## rutile titania (P4_2/mnm), pair made of a H interstitial defect and a H interstitial defect, charge +1, spin 1/2, about C1 symmetry, nucleus: Ti with 6 O at 1.87 to 2.03 Å, 2.87 Å from the atom with the most spin
hybrid DFT (HSE06) results
remark: hardly checked against measurements for such a metal; this charge is never the stable one; the orbital term is left out, and may be large
anisotropic HFCC b(⁴⁷Ti) in A∥ = A_iso + 2b: -1.03 MHz